DFT results

Formula & Symmetry & Case & Theory & Remark & Emission width at 0 K (hole capture at charge -2) [eV] \\
\hline
monoclinic HfO2 & P21/c & Cu on Hf's site, net spin 2 μB at charge -1 and 1 μB at charge -2, in a metastable form at charge -2 & HISS & the spin is unsure; the host also self-traps holes; such values missed their lab check & 0.51 \\